We ran DFT (LDA) on ordered In0.5Ga0.25Al0.25P in R3m (remark: doubtful: it includes the strain energy of another functional's geometry) and found that its formation energy is -0.32 eV per atom.
We ran DFT (r2SCAN) on Ga2PN in Amm2 (remark: doubtful: it includes the strain energy of another functional's geometry) and found that its formation energy is -0.03 eV per atom.
We ran hybrid DFT (HSE06) on Ir6Cu3AlIn2 in C2/m (remark: doubtful: it includes the strain energy of another functional's geometry) and found that its formation energy is -0.01 eV per atom.
When BaPd4O8 in R-3m is calculated with DFT (r2SCAN), the formation energy is -0.84 eV per atom.
We ran LAK on BaRa2In3Si3H3 in R3 (remark: doubtful: it includes the strain energy of another functional's geometry) and found that its formation energy is -0.37 eV per atom.
When SnMoS4 in P2/m is calculated with PET-MAD-S 1.6 (machine-learned potential) (remark: doubtful: it includes the strain energy of another functional's geometry), the formation energy is -0.55 eV per atom.
We ran MACE-MPA-0 (machine-learned potential) on SiGeO4 in I-4 and found that its formation energy is -2.38 eV per atom.
When LaYAl2O6 in P-3m1 is calculated with DFT-PBEsol, the formation energy is -3.25 eV per atom.